Calculated properties

[HSE06 on r²SCAN geometries] amorphous oxide of In and Zn in the atomic ratio 1:5, O atom (neighbours Zn at 1.95 Å (which has 4 O), Zn at 1.96 Å (4 O), Zn at 2.00 Å (2 O), Zn at 2.24 Å (5 O); 3.77 Å from the defect) at an O vacancy holding one H (charge -1; as H on metal; the missing O was bonded to 4 Zn; nearest metals Zn at 1.8 Å, Zn at 1.9 Å, Zn at 2.2 Å, Zn at 2.8 Å and Zn at 3.4 Å) (remark: such values missed their lab check; a learned potential made the glass; it may ionize in a larger cell; metals trap two of the electrons, and in HSE06 such forms are almost never as stable as charge +1; the sign means little, as η is near 1): ¹⁷O quadrupole coupling C_Q (eQV_zz/h) = -3.49 MHz, electric field gradient asymmetry parameter = 0.95
[DFT-r2SCAN] 4H-SiC, Ir at the Si position, at the h site of Si, total magnetic moment 2 μ_B for q = -1 and 3 μ_B for q = -2 (remark: such values missed their lab check): ΔE_rel at q = -1, initial geometry q = -2 = 0.26 eV, S (q = -1, from the q = -2 geometry) = 3.2, effective phonon energy ħΩ in charge state -1, along the -1/-2 configuration coordinate = 68 meV, ΔE_rel at q = -2, initial geometry q = -1 = 0.26 eV, S (q = -2, from the q = -1 geometry) = 3.2, effective phonon energy ħΩ in charge state -2, along the -1/-2 configuration coordinate = 69 meV
[BEEF-vdW on rescaled rev-vdW-DF2 geometries] Mo_Ti defect 4.5 Å below the Ti(0001) surface (remark: the same calculation in rev-vdW-DF2 missed its lab check on pure metals; magnetic, but relaxed without spin; run without spin, though it may be magnetic): E_sub (Mo replacing Ti, solid Mo and Ti as references) = 0.45 eV
[rev-vdW-DF2] Zr on Hf's site in free-standing monolayer 1T-HfSe2 (remark: not checked against measurements): formation energy when neutral (from hcp Zr and hcp Hf) = -0.07 eV
[LAK on r²SCAN geometries] melt-quenched amorphous InGaZnO₄ (quench rate 3 K/ps), O atom (bonded to 2 In, 1 Ga and 1 Zn at 1.90 to 2.23 Å), defect-free, melt-quenched sample 3 (remark: such values missed their lab check; a learned potential made the glass): ¹⁷O quadrupole coupling C_Q (eQV_zz/h) = -2.69 MHz
[PBE0-D3(BJ)//ωB97X-D3(BJ)] gas-phase dissociative ionization e⁻ + NiCp(allyl) → Ni(allyl)⁺ + Cp + 2 e⁻ (remark: not checked against measurements): thermodynamic threshold energy at 0 K = 10.50 eV
[rev-vdW-DF2] pristine anatase TiO₂(101), ordered monolayer of the thiol C11H22S (R-SH → RS* + H*, R = undec-10-enyl, H* on a surface anion), areal density 5.17 nm⁻², 2-molecule supercell (remark: this kind of calculation missed its lab check; such tilts were far too large; protons moved, so the layer isn't quite the equation's product): average cant angle of the tails, measured from the surface normal = 29 deg
[r²SCAN-D4//ωB97X-D3(BJ)] gas-phase dissociative ionization e⁻ + Rh(hfac)(CO) → Rh(CO)⁺ + hfac + 2 e⁻, hfac: hexafluoroacetylacetonato (remark: not checked against measurements): thermodynamic threshold energy at 0 K = 11.86 eV
[r²SCAN+rVV10] individual Nb atom on free-standing graphene with a pore-6 defect (six atoms of one ring removed), its 6 edge atoms each decorated with a single H (remark: not checked against measurements; the highest hop lies on one face, not in the crossing; assumes that the spin changes freely): through-plane migration barrier across the sheet from the landing site = 1.27 eV
[DFT-HSE06] Co interstitial inside the layer of free-standing monolayer 2H-MoTe₂ (remark: such sites, shapes and spins missed their lab check): total spin magnetization for charge state +2 = 3 Bohr magnetons, d(Co–Mo) to the nearest neighbour at q = +2 = 2.39 Å, Bader partial charge on the Co atom, cell charge +2 = 0.05 e, total spin magnetization for charge state +1 = 2 Bohr magnetons, d(Co–Mo) to the nearest neighbour at q = +1 = 2.36 Å, Bader partial charge on the Co atom, cell charge +1 = 0.07 e
[DFT-r2SCAN] GaAs [F-43m], in tension along [221], other stresses relaxed: volume strain ε_V in tension at ε = 15% = 9.3 %, volume strain ε_V in tension at ε = 17.5% = 11.0 %, volume strain ε_V in tension at ε = 20% = 12.9 %
[B3LYP-D4/C-PCM with 12 explicit outer waters] [Zr(C₂F₃O₂)(OH)₃(H₂O)₂]⁰(aq), octahedral, singlet, ligand bound by 1 carboxyl O; ligand, in any protonation state: trifluoroacetate: average Zr–O(carboxyl) bond length = 2.245 Å, Zr–O(H) bond length (avg.) = 2.016 Å, mean Zr–O(H2O) bond length = 2.264 Å, number of H-bonds donated to outer-shell waters = 6, hydrogen-bond number N_HB (donor: outer waters, acceptor: solute) = 6